DFT results

Crystal  Space group  Method  Result  lab value
aluminum sulfide Al<sub>5</sub>S<sub>8</sub>  F-43m, No. 216  r2SCAN  reflectivity for light of wavelength 450 nm 16 %; reflectivity for light of wavelength 550 nm 13 %; reflectivity for light of wavelength 633 nm 10 %; reflectivity for light of wavelength 650 nm 10 %  -
strontium ruthenium iridium oxide SrRuIrO<sub>6</sub>  P312, No. 149  r2SCAN  magnetic moment per atom 0.00 μB/atom  -
Li3CeNp2S6  C2/m  r2SCAN  formation energy per atom -1.95 eV/atom  -
scandium ruthenium germanide Sc<sub>3</sub>RuGe<sub>3</sub>  C2/m, No. 12  r2SCAN  intraband plasma frequency 2.42 eV; √⟨v_F²⟩ 3.24 ×10⁵ m/s; electrical resistivity times electron MFP 28.1 ×10⁻¹⁶ Ω m²; minimum plasma frequency 2.11 eV; ħω_p (max) 2.77 eV; resistivity–mean free path product along the best axis 22.3 ×10⁻¹⁶ Ω m²  -
C15H11ClO4  P21  r²SCAN+rVV10  VB1–VB2 splitting 0.09 eV  -
magnesium cobalt oxide Mg<sub>2</sub>Co<sub>3</sub>O<sub>8</sub>  P6<sub>3</sub>mc, No. 186  r²SCAN+U  mean Bader basin volume V<sub>Bader</sub> of Mg 4.8 Å3; mean Bader basin volume V<sub>Bader</sub> of Co 6.7 Å3; mean Bader basin volume V<sub>Bader</sub> of O 12.2 Å3  -
barium copper plutonium selenide BaCuPuSe<sub>3</sub>  Cmcm, No. 63  r²SCAN+rVV10  magnetic moment per atom 0.00 μB/atom  -
MnFe2AuN  P4/mmm  r2SCAN  mean Bader charge on manganese atoms 1.05 e; mean Bader charge on iron atoms 0.81 e; mean Bader charge on gold atoms -1.09 e; mean Bader charge on nitrogen atoms -1.58 e  -
LaAuGa  Imm2  r2SCAN  lightness in the CIE L*a*b* color space 78; CIELAB red-green coordinate a* 0.00; CIELAB b* 1; chroma in the CIE L*a*b* colour space 1  -
V-W-Mo compound VWMo<sub>2</sub>  P4/mmm, No. 123  r2SCAN  bulk modulus K 266 GPa  -
lanthanum magnesium antimonide LaMg<sub>2</sub>Sb<sub>2</sub>  P-3m1, No. 164  r²SCAN+rVV10  bulk modulus K 54 GPa  -
Co-Ga compound CoGa<sub>2</sub>  I4/mmm, No. 139  r2SCAN  formation energy per atom -0.14 eV/atom  -
V-Fe-Co compound V<sub>6</sub>FeCo  I4/mmm, No. 139  r2SCAN  EFG V<sub>zz</sub> (Fe) -3.48 ×10²¹ V/m²; quadrupole asymmetry parameter for iron 0.00; EFG V<sub>zz</sub> (Co) -3.36 ×10²¹ V/m²; quadrupole asymmetry parameter for cobalt 0.00; magnitude of C<sub>Q</sub>(Co) 34.2 MHz; highest Co NQR frequency 7.32 MHz  -
SrPu(BO<sub>3</sub>)<sub>2</sub>  R-3, No. 148  r²SCAN+U  magnetic moment per atom 0.40 μB/atom  -
Na<sub>2</sub>MnGeBr<sub>6</sub>  R3, No. 146  r²SCAN+U+rVV10  per-atom electron population of the occupied Mn(3d) states 5.2; occupied Mn 3d band center relative to the valence band maximum -3.57 eV; per-atom electron population of the occupied Ge(4s) states 2.0; occupied Ge 4s band center relative to the valence band maximum -6.16 eV; per-atom electron population of the occupied Ge(4p) states 1.6; per-atom electron population of the occupied Br(4p) states 5.5  -
yttrium zirconium niobium nitride Y<sub>3</sub>Zr<sub>2</sub>NbN<sub>6</sub>  C2/m, No. 12  r2SCAN  lightness in the CIE L*a*b* color space 80; CIELAB red-green coordinate a* 5; CIELAB b* 51; chroma in the CIE L*a*b* colour space 52  -
vanadium chromium iron germanide VCrFeGe  F-43m, No. 216  r2SCAN  NN Cr–Ge separation 2.50 Å; NN V–Cr separation 2.50 Å; NN V–Fe separation 2.50 Å  -
mercury cadmium manganese oxide Hg<sub>2</sub>CdMnO<sub>6</sub>  P-1, No. 2  r²SCAN+U  magnetic moment per atom 0.00 μB/atom  -
BaCa2V2O8  R-3  r2SCAN  elastic stiffness constant C<sub>15</sub> -4.3 GPa  -
Ti<sub>2</sub>AlC MAX phase  -  r2SCAN  bulk modulus K 147 GPa  bulk modulus = 144 GPa (MAX phase)
copper tantalum niobium sulfide CuTaNbS<sub>4</sub>  P3m1, No. 156  r²SCAN+rVV10  absorption cross section per unit volume of a small sphere in water from 400 to 700 nm 6.4 μm²/μm³; absorption cross section per unit volume of a small sphere in water from 700 to 1350 nm 2.5 μm²/μm³  -
C<sub>6</sub>H<sub>6</sub>O<sub>2</sub>S  P2<sub>1</sub>/c, No. 14  r²SCAN+rVV10  convex hull distance ΔE<sub>hull</sub> 239 meV atom⁻¹; atomisation energy per atom 4.83 eV/atom; density ρ 1.57 g/cc  -
Co-Cu compound CoCu<sub>2</sub>  Cmcm, No. 63  r2SCAN  nearest-neighbour Co–Co distance 2.47 Å; nearest-neighbour Cu–Cu distance 2.49 Å  -
Mg-Ru-Zn compound Mg<sub>12</sub>RuZn<sub>6</sub>  R-3, No. 148  r2SCAN  modulus of rigidity (G) 26.2 GPa; modulus of elasticity in tension 67.6 GPa; Poisson ratio (ν) 0.29; density ρ 3.67 g/cc; hydrostatic bulk modulus 53.0 GPa; universal elastic anisotropy index 1.3  -
LiHfAu  P4/nmm  r2SCAN  formation energy per atom -0.46 eV/atom  -
hafnium niobium nitride HfNbN  P4/nmm, No. 129  r2SCAN  unscreened Drude plasma energy 4.56 eV; minimum unscreened ħω_p over polarizations 4.33 eV; lowest-energy plasmon 15.47 eV; plasmonic quality factor −ε<sub>1</sub>/ε<sub>2</sub> at 633 nm 0.67; opaque-surface solar absorptance α<sub>sol</sub> 40 %; light transmittance τ<sub>v</sub> of a 10 nm layer 42 %  -
cobalt niobium oxide CoNb<sub>2</sub>O<sub>6</sub>  C2/m, No. 12  HSE06  theoretical smallest direct band-gap energy E<sub>g</sub>,dir 4.17 eV  -
Mg-Au-Zn compound Mg<sub>6</sub>AuZn  I4/mmm, No. 139  r2SCAN  mean Bader basin volume V<sub>Bader</sub> of Mg 14.6 Å3; mean Bader basin volume V<sub>Bader</sub> of Au 40.7 Å3; mean Bader basin volume V<sub>Bader</sub> of Zn 30.5 Å3  -
strontium iridium nitride SrIrN  P4<sub>2</sub>/mmc, No. 131  r2SCAN  real permittivity ε′ at 633 nm -3.0; absorptive part ε<sub>2</sub> of the complex permittivity for 633 nm light 4.2  -
BaPdCl5  Immm  r²SCAN+rVV10  effective mass of electrons in the layer plane 0.090 m_0; density of states effective mass for electrons 2.2 m_0; effective DOS N<sub>c</sub> (T = 300 K) 8.2e+19 per cm³; energy of the next same-spin conduction band above the lowest conduction band 0.34 eV; effective mass of holes 0.12 m_0; effective mass of holes within the layers 0.079 m_0  -
Y-Ir-Ag compound Y<sub>3</sub>IrAg<sub>2</sub>  Cmmm, No. 65  r2SCAN  modulus of rigidity (G) 32.4 GPa; modulus of elasticity in tension 86.5 GPa; Poisson ratio (ν) 0.33; density ρ 8.33 g/cc; hydrostatic bulk modulus 87.1 GPa; universal elastic anisotropy index 0.11  -
C16H16CuN2S4  P21/c  r²SCAN+rVV10  convex hull distance ΔE<sub>hull</sub> 183 meV atom⁻¹; atomisation energy per atom 4.80 eV/atom; density ρ 1.64 g/cc  -